First-principles data

formula; symmetry; functional; remark; energy of mixing ΔE_mix (reference states: PbSnSe2 and PbSnTe2, both in space group P21/m) [meV/atom]
Pb2Sn2TeSe3; Cm; r2SCAN+rVV10; doubtful: the cell and its end members may not have kept one structure; 25.99